Compound, Symmetry, System, Method, Remark, Result
amorphous HfO2 with 6.7 OH per 100 Å² of surface, -, "methoxo(methyl)bis(methylcyclopentadienyl)hafnium adsorbed on a full inhibitor layer of butylphosphonic acid (bound by BuPO3H2 + OH* → PC4H10O3* + H2O; 3.3 per nm²), less one molecule per cell,, 1.19 nm² cell", transition-state theory on ωB97M-V//r²SCAN+rVV10, not checked against measurements; one patch of a glass that a learned potential made; with estimated vibrations, Arrhenius E_des for intact molecular desorption at 250 °C 1.24 eV; log10 k_des (k_des in s⁻¹) for desorption of the intact molecule at 150 °C 3.9; log10 k_des (k_des in s⁻¹) for desorption of the intact molecule at 250 °C 6.8; log10 k_des (k_des in s⁻¹) for desorption of the intact molecule at 350 °C 8.7
"surface reaction Al(C2H5)2Cl_ads → Al(C2H5)Cl_ads + C2H5_ads on Al3Ta(110), Al termination", -, -, rev-vdW-DF2, this method puts whole depositions too far uphill, ΔE_rxn (species adsorbed separately) 0.24 eV
amorphous In-Ga-Zn oxide (In:Ga:Zn = 4:1:1), -, "In atom (with a share of the trapped electrons; neighbours O at 2.09, 2.18, 2.19 and 2.43 Å; nearest metal Zn at 2.64 Å; 1.78 Å from the defect) at an O vacancy holding one H (charge -1; as H on metal; the missing O was bonded to 2 In, 1 Ga and 1 Zn; nearest metals Zn at 1.8 Å, In at 1.8 Å, Zn at 2.5 Å, In at 2.7 Å and In at 3.5 Å)", LAK ΔSCF on r²SCAN geometries, "not checked against measurements; a learned potential made the glass; it may ionize in a larger cell; metals trap two of the electrons, and in HSE06 such forms are almost never as stable as charge +1; without the cell's charged background, about 0.2 eV higher per unit of positive charge", core-electron binding energy shift ΔCEBE of In 3d from the In mean in the defect-free film -0.53 eV
"(OH + H)/Si(100)-(2×1) (one pair per dimer, all OH on one side of the row)", -, "intact adsorbed InMe3, coverage 0.85 per nm²", r²SCAN on r²SCAN+rVV10 geometries, -, "vacuum level (VL) shift due to the adsorbate, referenced to the adsorbate-free surface 0.33 eV"
surface species SiCl3N(C(CH3)(NCH3))(CH3) on mixed-terminated (Co/Si) CoSi(100), -, -, detailed balance with unit sticking on optB88-vdW//rev-vdW-DF2, "the same calculation in rev-vdW-DF2 missed its lab check on binding energies; a lower, chelated state may have been missed", log10(kd/s⁻¹) for desorption at 200 °C 5.4; log10(kd/s⁻¹) for desorption at 300 °C 7.8; log10(kd/s⁻¹) for desorption at 400 °C 9.5
"W(110), with half a layer of O in threefold hollows (2×1)", -, "reaction SiMe3(NMe2) → SiMe3* + NMe2* (dissociative adsorption), 1.13 nm² cell", r²SCAN+rVV10, this method missed its lab check on barriers, "Ea (relative to the adsorbed state) 0.67 eV; transition state energy with respect to the isolated reactants -0.19 eV; ΔE‡_rev 1.32 eV; overall reaction barrier, maximum energy rise from any state to a subsequent state 0.67 eV"
amorphous 1:1:2 indium-gallium-zinc oxide, -, "18 Ga atoms, defect-free, quenched sample 1", HSE06 on r²SCAN geometries, such values missed their lab check; a learned potential made the glass, overall mean magnitude of the ⁷¹Ga NMR quadrupolar coupling C_Q 17.2 MHz; site-averaged magnitude of the ⁷¹Ga NMR quadrupolar coupling C_Q (15 sites with 4 O in the first coordination shell) 17.0 MHz; site-averaged magnitude of the ⁷¹Ga NMR quadrupolar coupling C_Q (3 sites with 5 O in the first coordination shell) 18.3 MHz
gas-phase dissociative ionization e⁻ + Te(NMe2) → Te + NMe2⁺ + 2 e⁻, -, -, B2GP-PLYP-D3(BJ)//ωB97X-D3(BJ), "not checked against measurements; a ground state's spin is unsure; the ion is taken intact, though it has a lower isomer", thermodynamic energy threshold E_thr at 0 K 10.71 eV
CuAl, C2/m, "interstitial Al, cell with β = 125°", RPBE + transition-state theory with r²SCAN vibrations, the same calculation in r2SCAN missed its lab check on diffusion in compounds; its lowest form is Al on Cu's site plus Cu interstitial, base-10 logarithm of the b-axis defect diffusivity in cm²/s at 300 °C -8.5
gas-phase dissociative electron attachment e⁻ + AlHEt → AlH + C2H5⁻, -, -, CCSD(T)//ωB97X-D3(BJ), not checked against measurements, thermodynamic energy threshold E_thr at 0 K 1.91 eV
free pair of neutral carbon and bromine atoms, -, "lowest electronic state found, classical scattering by the repulsive part of the potential, by centre-of-mass energy", scalar-relativistic LDA, not checked against measurements, MTCS at 100 eV 2.43 Å²; MTCS at 300 eV 1.35 Å²; MTCS at 1000 eV 0.609 Å²; MTCS at 3000 eV 0.258 Å²
cleavage of the Mo(CO)5–N2 bond in gas-phase Mo(CO)5(N2), -, -, PBE0-D3(BJ)//ωB97X-D3(BJ), not checked against measurements, 0 K bond dissociation energy 0.87 eV